{"formula": "Ga3Al2PAs4", "sg": "R3m", "xc": "MACE-MPA-0+D3(BJ) (machine-learned potential)", "C44 [GPa]": 32.97}
{"formula": "NiCu2Ag", "sg": "P4/mmm", "xc": "PET-OMat-S (machine-learned potential)", "C44 [GPa]": 77.37, "VRH Poisson's ratio": 0.350, "longitudinal sound speed in the polycrystalline material [km s⁻¹]": 4.668, "polycrystalline shear wave velocity [km s⁻¹]": 2.241, "Debye temperature derived from elastic moduli [K]": 319.3}
{"formula": "LaAuCoGe2", "sg": "I-4m2", "xc": "PET-OMat-S (machine-learned potential)", "C44 [GPa]": 56.63}
{"formula": "Ca2LaRuO6", "sg": "R-3", "case": "lattice fixed to that of Ba2LaRuO6", "xc": "MACE-MPA-0 (machine-learned potential)", "C44 [GPa]": 38.82, "VRH Poisson's ratio": 0.207, "longitudinal sound speed in the polycrystalline material [km s⁻¹]": 5.091, "polycrystalline shear wave velocity [km s⁻¹]": 3.094, "Debye temperature derived from elastic moduli [K]": 402.9}
{"formula": "Cd2Zn3S3Se2", "sg": "R3m", "xc": "Stillinger-Weber (force field)", "C44 [GPa]": 28.38}
{"formula": "Hf2TiC2N", "sg": "I4mm", "xc": "PET-MAD-S 1.6 (machine-learned potential)", "C44 [GPa]": 149.8, "VRH Poisson's ratio": 0.186, "longitudinal sound speed in the polycrystalline material [km s⁻¹]": 6.512, "polycrystalline shear wave velocity [km s⁻¹]": 4.042, "Debye temperature derived from elastic moduli [K]": 587.5}
{"formula": "SnO2", "sg": "P3221", "xc": "MACE-MPA-0 (machine-learned potential)", "C44 [GPa]": 5.05, "VRH Poisson's ratio": 0.176, "longitudinal sound speed in the polycrystalline material [km s⁻¹]": 1.607, "polycrystalline shear wave velocity [km s⁻¹]": 1.008, "Debye temperature derived from elastic moduli [K]": 123.1, "expt.": "SnO2 (P42/mnm): Poisson's ratio = 0.29 (298 K), Debye temperature = 570 K; SnO2 (cassiterite, P42/mnm): transverse speed of sound = 3.4 km/s; SnO2 (rutile, P42/mnm): longitudinal speed of sound = 7.02 km/s"}
{"formula": "In2GaN3", "sg": "I-4m2", "xc": "PET-OMat-S+D3(BJ) (machine-learned potential)", "C44 [GPa]": 88.54, "VRH Poisson's ratio": 0.300, "empirically estimated Vickers hardness [GPa]": 9.727, "longitudinal sound speed in the polycrystalline material [km s⁻¹]": 5.830, "polycrystalline shear wave velocity [km s⁻¹]": 3.116, "Debye temperature derived from elastic moduli [K]": 427.5}
{"formula": "In6AlAs7", "sg": "I-4m2", "xc": "PET-OMAD-S (machine-learned potential)", "C44 [GPa]": 34.72, "VRH Poisson's ratio": 0.295, "empirically estimated Vickers hardness [GPa]": 3.954, "longitudinal sound speed in the polycrystalline material [km s⁻¹]": 4.099, "polycrystalline shear wave velocity [km s⁻¹]": 2.209, "Debye temperature derived from elastic moduli [K]": 243.5}
{"formula": "LaSc2BiO6", "sg": "R3", "xc": "MACE-MPA-0+D3(BJ) (machine-learned potential)", "C44 [GPa]": 61.44}
{"formula": "Al2AsSb", "sg": "P-4m2", "xc": "SevenNet-l3i5 (machine-learned potential)", "C44 [GPa]": 27.43}
{"formula": "Pd", "sg": "Fm-3m", "xc": "DFT (r2SCAN)", "C44 [GPa]": 65.09, "expt.": "C44 = 71.7 GPa (single crystal, 300 K, adiabatic)"}
{"formula": "Hg5S3Se2", "sg": "R3m", "xc": "Stillinger-Weber (force field)", "C44 [GPa]": 19.67}
{"formula": "YScN2", "sg": "P4/mmm", "xc": "DFT-PBE", "C44 [GPa]": 139.1, "VRH Poisson's ratio": 0.197, "longitudinal sound speed in the polycrystalline material [km s⁻¹]": 8.333, "polycrystalline shear wave velocity [km s⁻¹]": 5.121, "Debye temperature derived from elastic moduli [K]": 711.6}
{"formula": "Ta2Ir", "sg": "I4/mcm", "xc": "PET-OMat-S (machine-learned potential)", "C44 [GPa]": 65.21, "VRH Poisson's ratio": 0.363, "longitudinal sound speed in the polycrystalline material [km s⁻¹]": 4.344, "polycrystalline shear wave velocity [km s⁻¹]": 2.012, "Debye temperature derived from elastic moduli [K]": 259.1}
{"formula": "Pb7S4Se3", "sg": "R-3m", "xc": "SevenNet-0 (machine-learned potential)", "C44 [GPa]": 33.54, "VRH Poisson's ratio": 0.300, "longitudinal sound speed in the polycrystalline material [km s⁻¹]": 3.126, "polycrystalline shear wave velocity [km s⁻¹]": 1.669, "Debye temperature derived from elastic moduli [K]": 182.1}
{"formula": "In3Al3N2As4", "sg": "P3m1", "xc": "MACE-MPA-0 (machine-learned potential)", "C44 [GPa]": 24.20}
{"formula": "TiAlO3", "sg": "R32", "xc": "SevenNet-0 (machine-learned potential)", "C44 [GPa]": 97.56}
{"formula": "TiHfCSi", "sg": "R3m", "xc": "SevenNet-l3i5 (machine-learned potential)", "C44 [GPa]": 81.87, "VRH Poisson's ratio": 0.308, "longitudinal sound speed in the polycrystalline material [km s⁻¹]": 5.893, "polycrystalline shear wave velocity [km s⁻¹]": 3.101, "Debye temperature derived from elastic moduli [K]": 424.9}
{"formula": "CdZnAsI", "sg": "R3m", "xc": "PBEsol+D3", "C44 [GPa]": 8.40, "VRH Poisson's ratio": 0.346, "longitudinal sound speed in the polycrystalline material [km s⁻¹]": 3.062, "polycrystalline shear wave velocity [km s⁻¹]": 1.485, "Debye temperature derived from elastic moduli [K]": 163.7}
{"formula": "B2 MgAg", "sg": "Pm-3m", "xc": "DFT (r2SCAN)", "C44 [GPa]": 55.51, "VRH Poisson's ratio": 0.310, "longitudinal sound speed in the polycrystalline material [km s⁻¹]": 4.316, "polycrystalline shear wave velocity [km s⁻¹]": 2.265, "Debye temperature derived from elastic moduli [K]": 288.2, "expt.": "C44 = 48 GPa (B2, single crystal, 298 K)"}
{"formula": "Sn3Si3P8", "sg": "P-6", "xc": "PET-OMat-S (machine-learned potential)", "C44 [GPa]": 22.95}
{"formula": "Ti2MnIr", "sg": "P4/mmm", "xc": "DFT-PBE", "C44 [GPa]": 79.49, "VRH Poisson's ratio": 0.295, "longitudinal sound speed in the polycrystalline material [km s⁻¹]": 5.837, "polycrystalline shear wave velocity [km s⁻¹]": 3.149, "Debye temperature derived from elastic moduli [K]": 433.7}
{"formula": "hcp Cu", "xc": "PET-OMat-S (machine-learned potential)", "C44 [GPa]": 40.96, "VRH Poisson's ratio": 0.349, "longitudinal sound speed in the polycrystalline material [km s⁻¹]": 4.810, "polycrystalline shear wave velocity [km s⁻¹]": 2.319, "Debye temperature derived from elastic moduli [K]": 340.9, "expt.": "Cu (Fm-3m): longitudinal speed of sound = 5010 m/s (298 K, rolled), transverse speed of sound = 2.3 km/s (rolled), Debye temperature = 340 K (approximate); Cu (phase not stated): Poisson's ratio = 0.339 (120 K)"}